Simulation summary

Q: What does r²SCAN give for Li₂Ba₄SrGa₂P₄H₂S₂ [P2₁/c]?
A: The calculated lowest direct bandgap is 1.50 eV.